First-principles data

CH3 on Ir(111) in the presence of preadsorbed Cp (1.9 × 10¹⁴ cm⁻²) (1.61 nm² surface supercell) was studied in RPBE//rev-vdW-DF2 (remark: the same calculation in rev-vdW-DF2 missed its lab check on clean surfaces; the layer has a lower arrangement that the search missed), where its adsorption energy (negative if bound) equals -1.46 eV.
Vanadium incorporated on the Ga sublattice in beta-gallium sesquioxide (C2/m, no. 12) (charge 0, spin 1, on the Ga site with 6 O at a mean 2.00 Å, about Cs symmetry, nucleus: Ga with 6 O at 1.94 to 2.08 Å, 3.05 Å from the atom with the most spin, mean of 2 alike) was studied in r2SCAN on HSE06 geometries (remark: the isotropic part lacks core polarization; in a test radical the isotropic part was over 25% off the all-electron value), where its isotropic ⁶⁹Ga hyperfine coupling a equals 59.4 MHz and its axial ⁶⁹Ga hyperfine coupling b (A∥ = a + 2b) equals 0.95 MHz.
C incorporated on the O sublattice paired with Mg incorporated on the Hf sublattice in orthorhombic hafnium(IV) oxide (Pca21, no. 29) (charge +1, spin 1/2, on the O site with 3 Hf at a mean 2.10 Å, about C1 symmetry, nucleus: Hf with 7 O at 2.10 to 2.29 Å, 2.99 Å from the atom with the most spin) was studied in HSE06 (remark: the electron may be partly the host's own; the isotropic part lacks core polarization), where its isotropic ¹⁷⁷Hf hyperfine coupling a equals 36.9 MHz and its axial ¹⁷⁷Hf hyperfine coupling b (A∥ = a + 2b) equals 1.94 MHz.
Vacancy-mediated migration of Be in tetragonal TiTaN2 (I41/amd, no. 141) (atomically ordered alloy, impurity substituting for nitrogen and paired with a vacant nitrogen site) was studied in RPBE on r2SCAN geometries (remark: not checked against measurements; activation energies built on it missed their lab check), where its migration barrier (along [010]) equals 2.32 eV, its upper bound on the migration barrier (in all three dimensions) equals 2.83 eV and its top of the highest hop in which the guest moves (above the lowest guest-vacancy pair) equals 1.94 eV.
Within r2SCAN with a full core hole, an O atom (neighbours In at 2.13 Å (which has 6 O), In at 2.13 Å (4 O), In at 2.17 Å (5 O), In at 2.39 Å (6 O); 2.36 Å from the defect) at an O vacancy (charge 0; the missing O was bonded to 3 In; nearest metals In at 1.6 Å, In at 2.0 Å, In at 2.1 Å, Zn at 3.6 Å and Zn at 3.6 Å) in amorphous In-Zn oxide (In:Zn = 2:1) (remark: such values missed their lab check; a learned potential made the glass) is found to have a shift of the onset of the O K-edge absorption (relative to the same atom without the defect) of -0.90 eV and a shift of the centroid of the O K-edge absorption (relative to the same atom without the defect) of -0.30 eV.
Within RPBE//rev-vdW-DF2, the process Hf(NH3)F4(a) → Hf(NH2)(HF)F3(a) at the Hf/N-terminated HfN(100) surface is found to have an activation barrier from the adsorbed reactant of 1.59 eV.
the aqueous equilibrium [Hf(OH)4(H2O)2] + C4H4O4 + H2O ⇌ [Hf(C4H2O4)(OH)2(H2O)5] (ligand, in any protonation state: maleate) was studied in r2SCAN-D4/SMD//B3LYP-D4 with no outer waters (remark: not checked against measurements, and ωB97M-V/SMD's mean absolute error on binding constants is 9.3 log units), where its log10 of the equilibrium constant at 25 °C equals 5.6.
Within r2SCAN, an ordered alloy with Y on 1 of 16 Cu sites in Cu (Fm-3m) (neutral Cu15Y cell of symmetry Im-3m, in tension along [110], other stresses relaxed) is found to have a strain energy (at 1% tensile strain) of 0.4 meV/atom, a strain energy (at 2.5% tensile strain) of 2.1 meV/atom, a strain energy (at 3.8% tensile strain) of 4.3 meV/atom, a strain energy (at 4.4% tensile strain) of 5.5 meV/atom, a strain energy (at 5% tensile strain) of 6.8 meV/atom and a strain energy (at 5.8% tensile strain) of 8.4 meV/atom.
the third transition structure of acid hydrolysis by H3O⁺ of the Ge-O bond of Ge(OH)3-OGe(OH)3 (GeO2 cluster model) in water (4 further explicit waters, etchant at 1 mol/L, associative path; at this point: H transfer) was studied in B3LYP-D4/C-PCM, where its Ge-O distance (bond to the leaving group) equals 2.025 Å and its magnitude of the imaginary frequency equals 456 cm-1.
the gas-phase formation of ScBrF2 and HBr from ScBr2F and HF by protonolysis was studied in CCSD(T)//ωB97X-D3(BJ) (remark: the same calculation in ωB97M-V missed its lab check on transition metals' reaction enthalpies), where its reaction enthalpy at 298 K equals -11.4 kJ/mol.
N incorporated on the O sublattice paired with Sr incorporated on the Zr sublattice in monoclinic zirconium(IV) oxide (P21/c, no. 14) (charge-state-specific ground-state geometry) was studied in r2SCAN (remark: not checked against measurements), where its lowest principal value of the elastic dipole (positive if it expands the crystal) (charge +3, Fermi level at the valence band top) equals 10.2 eV, its middle principal value of the elastic dipole (positive if it expands the crystal) (charge +3, Fermi level at the valence band top) equals 20.3 eV and its highest principal value of the elastic dipole (positive if it expands the crystal) (charge +3, Fermi level at the valence band top) equals 23.3 eV.
Migration of the Pt interstitial in hexagonal titanium diboride (P6/mmm, no. 191) was studied in r2SCAN (remark: not checked against measurements; may not be converged with the cell's size), where its solution energy at the highest saddle (against bulk Pt) equals 12.05 eV.
Within ωB97X-D3(BJ), the bimolecular gas-phase abstraction step CH3 + RuH2(PF3)4 → CH4 + RuH(PF3)4 is found to have an activation entropy at 298 K and 1 bar (from separated reactants, doublet path) of -125.8 J/(mol K) and a zero-point contribution to the activation enthalpy (from separated reactants, doublet path) of 3.4 kJ/mol.
Within r2SCAN+rVV10, the reaction Ca-O + H2 → Ca-H + H-O of one molecule with one Ca-O bond in a-CaMgSi2O6 (one 2.33-Å bond chosen as typical, the Ca under attack bonded to 8 O, the departing O to 1 Si, 1 Mg and 2 Ca at 84°, 91° and 140° to that bond) (remark: a learned potential made the glass; other bonds change too) is found to have a zero-point correction to the reaction energy (from the free gas and the empty glass) of 0.22 eV.
an N dangling bond (backed by two Ga and one Al) with O in place of the N near the interface of Si3N4 on the polar faces of Al0.25Ga0.75N (1.0 Å into the Al0.25Ga0.75N from interface 2, the N face, (000-1), of Al0.25Ga0.75N against Si3N4) was studied in r2SCAN (remark: one site in one model; shallow levels aren't counted), where its stable charge across the gap of Al0.25Ga0.75N equals 0.00 e.
An O atom (bonded to 2 In, 1 Ga and 1 Zn at 1.94 to 2.24 Å) in amorphous In-Ga-Zn-O (In:Ga:Zn = 1:3:2) (melt-quench model no. 8, without defects) was studied in HSE06 on r2SCAN geometries (remark: such values missed their lab check; a learned potential made the glass), where its quadrupole coupling C_Q of ¹⁷O equals -2.87 MHz.
the reaction 1.362 W(s) + CO(g) → 0.02128 W17O47(s) + WC(s) was studied in rev-vdW-DF2 (remark: not checked against measurements), where its electronic reaction energy equals -2.87 eV, its reaction free energy with each gas at 1 bar (200 °C) equals -1.94 eV, its reaction free energy with each gas at 1 bar (300 °C) equals -1.75 eV and its reaction free energy with each gas at 1 bar (400 °C) equals -1.57 eV.
a single Co adatom on bare rutile TiO2(110) (non-reacted adsorption configuration) was studied in rev-vdW-DF2 (remark: the same calculation in r2SCAN+rVV10 missed its lab check; an atom lies within the surface; depends on the slab's thickness), where its binding energy against the free atom (positive if bound) equals 3.29 eV.
Within r2SCAN+rVV10, a lone Ti adatom at a B-type step edge on the Ti(0001) surface (remark: this method missed its lab check on barriers; functionals disagree on its spin) is found to have a hopping barrier along the step's foot of 0.140 eV, a barrier for descending the step by a hop, from its upper edge of 1.252 eV and a barrier for descending the step by exchange, from its upper edge of 0.470 eV.
Within HSE06//r2SCAN+rVV10, the reaction Br(g) → Br(surface) on bare 2×2-reconstructed Si(111) containing adatoms and rest atoms, following bromine adsorption to 11.7 × 10¹⁴ cm⁻² (surface unit cell of 1.53 nm²) (remark: r2SCAN+rVV10 missed its lab check on metals; a rebuilt layer, which a real surface needn't reach; this coverage is unstable against its neighbours, or a lower structure was missed) is found to have a mean reaction energy (from zero up to this coverage) of -2.71 eV.
An O atom (bonded to 3 In and 1 Ga; 2.99 Å from the defect) (the higher in shift of 2 such) at an O vacancy (charge 0; the missing O was bonded to 3 In and 1 Ga; nearest metals In at 1.9 Å, In at 2.1 Å, In at 2.4 Å, Ga at 2.4 Å and Ga at 3.7 Å) in amorphous In-Ga-Zn-O (In:Ga:Zn = 3:2:1) was studied in r2SCAN (remark: not checked against measurements; a learned potential made the glass; it may ionize in a larger cell; with the core hole its sign may differ), where its initial-state O 1s binding-energy shift (relative to its element's mean in the defect-free film) equals -0.03 eV and its initial-state O 1s binding-energy shift (relative to the same atom without the defect) equals -0.08 eV.
Within HSE06, a germanium monovacancy near the interface of Al2O3 with the (001) face of germanium (0.6 Å into the Ge from interface 1, the upper (001) face of Ge against Al2O3, at a site bonded to 2 Ge + 2 O) (remark: one site in one model; one charge is only metastable; includes a wider rearrangement of the stack; the carrier is trapped on other atoms nearby; its rebonding leaves an atom further out short of a bond; not converged with the cell's size; this method missed its lab check; includes rebonding) is found to have a vertical level above valence band of Ge (charge -1 to 0) of -0.12 eV, a relaxation energy after the vertical transition (charge -1 to 0) of 0.11 eV and a mass-weighted displacement ΔQ between the charge states (0/-1) of 2.9 amu^½ Å.
a 4-atom rhodium cluster on the α-cristobalite SiO2(101) surface functionalized with 4.9 NH2 groups per nm² (lowest-energy flat-lying configuration) was studied in r2SCAN+rVV10 (remark: may include a change of the surface itself; the surface is metastable, as it has a lower form; the flat form isn't level), where its shortest Rh-Rh distance within the cluster equals 2.35 Å, its shortest distance to a surface N atom equals 2.03 Å, its net Bader charge on the cluster equals -0.22 e, its net Hirshfeld spin moment on the cluster equals 2.0 μB and its adhesion energy against the free cluster frozen in this shape (positive if bound) equals 2.62 eV.
interstitial H near the interface of amorphous Al2O3 on ZnO(11-20) (host a-Al2O3, depth from interface 1: 1.9 Å, bonded neighbors: 1 O at q = +1, 1 Al at q = -1) was studied in r2SCAN (remark: one site in one model; the same calculation in HSE06 missed its lab check), where its effective correlation energy U (charge 0) equals -3.46 eV.
Se at the Σ9 (114)[1-10] symmetric tilt grain boundary in bcc Mo (one solute atom per 0.84 nm²) was studied in r2SCAN (remark: only its sign was checked against measurements), where its Rice-Wang change in the work of separation per solute atom (negative if embrittling) (solute at its most stable site on either fracture surface) equals -2.99 eV and its change in the work of separation per area (solute at its most stable site on either fracture surface) equals -0.57 J/m².
Within HSE06, an O-vacancy defect near the HfO2(100) (orthorhombic)/SiO2 (amorphous) interface (interface 1, depth 5.7 Å into a-SiO2, 2 silicon neighbors) (remark: one site in one model; a metastable level; includes a wider rearrangement of the stack; this method missed its lab check) is found to have a transition level above valence band of orthorhombic HfO2 (+2/+1) of 3.07 eV, a transition level below conduction band of orthorhombic HfO2 (+2/+1) of 2.96 eV, a transition level above valence band of amorphous SiO2 (+2/+1) of 3.54 eV, a transition level below conduction band of amorphous SiO2 (+2/+1) of 3.93 eV, a transition level above valence band of orthorhombic HfO2 (+1/0) of 1.83 eV and a transition level below conduction band of orthorhombic HfO2 (+1/0) of 4.20 eV.
Within r2SCAN, diffusion of the Si vacancy along the coincidence interface of B20 CoSi(001) with Ta-terminated WC-type TaN(0001) (matched at 8:21 surface cells, rotated by 0°, TaN strained by -0.5% and -1.5%) (remark: this method missed its lab check; an idealized interface; the host has moments that may be an artifact; not relaxed in its magnetic state; r2SCAN probably overstates its magnetism; the interface was relaxed in a higher electronic state) is found to have a segregation energy from the same defect in bulk CoSi (negative if bound) of -1.53 eV.
Within r2SCAN+rVV10, the ligand transfer O* + BBr3 → O-BBr2* + Br*, which hands Br to a top Mg atom (originally bonded to 5 O) on bare MgO(100) (1.41 nm² cell) (remark: the saddle may be that of another motion) is found to have a Br-Mg distance at the transition state (a bond that the reaction forms) of 3.02 Å, a B-O distance at the transition state (a bond that the reaction forms) of 1.33 Å, a B-Br distance at the transition state (a bond that the reaction breaks) of 4.73 Å and a lower bound on the transition state's imaginary frequency of 21 cm-1.
Within PBEsol at r2SCAN's lattice, Sc on Si's site next to interstitial O in 4H-SiC (P63mc) (4H polytype, charge -1, Cs symmetry, local vibrational mode: the 2nd highest of 3, mostly of atoms other than the defect's O) (remark: may lie within the host's longitudinal optical band) is found to have a harmonic wavenumber of 981 cm-1.
Within r2SCAN ΔSCF on r2SCAN+rVV10 geometries, an O atom (in a molecule with no bond to the surface; bonded to C; one of 3 alike) of intact adsorbed tricarbonyl(2,3-dimethylbutadiene)ruthenium on hydroxylated α-Al2O3(0001), with 15.3 bridging OH per nm² (coverage 0.73 per nm²) (remark: its lab check passed, but had no case like this) is found to have a core-level O 1s binding energy (from the vacuum level of the adsorbate-free surface, calibrated to one measured line) of 537.97 eV, a core-level O 1s binding-energy shift (relative to the substrate's own line) of 3.73 eV, an initial-state part of the O 1s shift (relative to the substrate's own line) of 3.62 eV and a final-state (screening) part of the O 1s shift (relative to the substrate's own line) of 0.11 eV.
[Zn(C3H4N2)3(H2O)3]²⁺ in aqueous solution (octahedral, singlet, ligand bound by 3 ring N, protonated at ring N ×3; ligand, in any protonation state: imidazole) was studied in ωB97M-V/SMD//B3LYP-D4 with no outer waters, where its HOMO energy equals -9.238 eV, its LUMO energy (may be a diffuse state) equals 0.420 eV, its continuum solvation energy equals -682.7 kJ/mol and its dipole moment (about the center of mass) equals 7.76 D.
Within HSE06 on r2SCAN geometries, a Zn atom (neighbours O at 1.92, 1.96 and 1.99 Å; H at 1.77 Å; nearest metal Zn at 2.80 Å; 1.77 Å from the defect) at an O vacancy holding one H (charge +1; as H on metal; the missing O was bonded to 1 In and 2 Zn; nearest metals Zn at 1.8 Å, Zn at 1.9 Å, In at 2.0 Å, In at 3.2 Å and In at 3.7 Å) in amorphous ternary oxide containing indium and zinc in a mole ratio of 5 to 1 (remark: such values missed their lab check; a learned potential made the glass) is found to have a quadrupole coupling C_Q of ⁶⁷Zn of -20.4 MHz and a field-gradient asymmetry η of 0.73.